Simulation summary

Within HSE06, the Al-Ta pair (Al_Hf–Ta_Hf) in ordered Hf0.5Zr0.5O2 (space group Pc, No. 7) (polar orthorhombic phase, Hf and Zr in alternate (001) planes, charge +1, spin 1/2, about C1 symmetry, nucleus: Ta with 7 O at 1.92 to 2.28 Å, part of the defect, 4.18 Å from the atom with the most spin) (remark: transition-metal guests' couplings missed their lab check; the PAW potential made test molecules' isotropic parts too large; the isotropic part lacks core polarization; in a test radical the isotropic part was over 25% off the all-electron value) is found to have an isotropic ¹⁸¹Ta hyperfine coupling a of -0.09 MHz.